First-principles data

Within DFT-r2SCAN, YScIn4N6 in C2/m, No. 12 is found to have a B0 of 184 GPa.